compound; symmetry; case; functional; remark; P_min (q = -3, E_F at VBM), lowest principal value of the elastic dipole tensor P_ij (P > 0 for expansion) [eV]; elastic dipole tensor, middle principal component, q = -3, E_F at VBM, positive if the defect expands the lattice [eV]; largest elastic dipole eigenvalue at charge -3, Fermi energy at the valence-band maximum (positive if the lattice expands) [eV]
monoclinic HfO2; P21/c; Mg on Hf's site next to interstitial H, in its lowest form at each charge; DD-r2SCAN; "the pair may not be bound; not checked against measurements"; -1.5; 5.8; 20.0